Task: estimate the PBE result for Cr_Fe in awaruite (Ni3Fe) (substitution level 1/8).
Answer: a 3.545 Å, ⟨dNN⟩ (dopant site, 12-fold coordination) 2.517 Å and per-atom volume change ΔV/V0 0.104 %

Q: What does PBEsol give for O_Cl in vacancy-ordered double perovskite cesium hexachlorotitanate (substitution level 1/24)?
A: The a is 10.14 Å, the average distance from the dopant atom to the nearest neighboring atom is 1.651 Å and the per-atom volume change ΔV/V0 is -1.022 %.

Task: estimate the PBE result for Al substituting for Sn in wurtzite SnC (P63mc) (under -0.75% of biaxial strain in the (0001) plane, 1 in 18).
Answer: a 3.564 Å, c-axis lattice parameter 5.866 Å, ⟨dNN⟩ (dopant site, 4-fold coordination) 2.066 Å and per-atom volume change ΔV/V0 -0.486 %

Task: estimate the r2SCAN result for tantalum pentoxide (Ta2O5) (Cm, No. 8).
Answer: a 12.65 Å, unit cell dimension b 6.989 Å and c-axis lattice parameter 7.149 Å

Task: estimate the PBEsol result for Fe_Si (site 2 of 3) in SnSi3Ge4 (C2, No. 5) (substitution level 1/12).
Answer: a 8.060 Å, unit cell dimension b 22.39 Å, c-axis lattice parameter 5.614 Å, ⟨dNN⟩ (dopant site, 4-fold coordination) 2.326 Å and per-atom volume change ΔV/V0 -0.656 %

Q: What does PBEsol give for In_Sn in SnGeSeTe (R3m, No. 160) (substitution level 1/7)?
A: The a is 4.174 Å, the c-axis lattice parameter is 20.64 Å, the ⟨dNN⟩ (dopant site, 3-fold coordination) is 2.867 Å and the per-atom volume change ΔV/V0 is -0.969 %.

Q: What does PBE give for Hf_Zr in CdZrCSe (P3m1, No. 156) (substitution level 1/9)?
A: The a is 4.030 Å, the c-axis lattice parameter is 6.630 Å, the average distance from the dopant atom to the nearest neighboring atom is 1.979 Å and the per-atom volume change ΔV/V0 is 0.032 %.

Q: What does PBEsol give for PbGe (P3m1)?
A: The a is 3.894 Å and the c-axis lattice parameter is 11.99 Å.

Task: estimate the r2SCAN result for Ag substituting for Cd in CdAl2Te4 (I41/amd) (1 in 4).
Answer: a 8.319 Å, c-axis lattice parameter 11.80 Å, ⟨dNN⟩ (dopant site, 4-fold coordination) 2.762 Å and per-atom volume change ΔV/V0 -0.955 %

Task: estimate the PBE result for S (P3221).
Answer: a 5.146 Å and c-axis lattice parameter 4.407 Å

Q: What does PBEsol give for In3P2Sb (P3m1, No. 156)?
A: The a is 4.302 Å, the c-axis lattice parameter is 10.60 Å, the density ρ is 5.164 g/cm3, the average nearest-neighbor distance is 2.587 Å and the shortest interatomic contact is 2.537 Å.

Q: What does PBEsol give for Zr_Mn in manganese diboride (MnB2) (P6/mmm, No. 191) (substitution level 1/8)?
A: The a is 2.997 Å, the c-axis lattice parameter is 3.031 Å, the ⟨dNN⟩ (dopant site, 12-fold coordination) is 2.363 Å and the per-atom volume change ΔV/V0 is 5.068 %.